{"compound": "RaBAsO5", "space_group": "P3121", "method": "r²SCAN", "avg. Bader vol. (Ra) [Å3]": 27.4, "avg. Bader vol. (B) [Å3]": 1.2, "avg. Bader vol. (As) [Å3]": 8.0, "avg. Bader vol. (O) [Å3]": 15.8}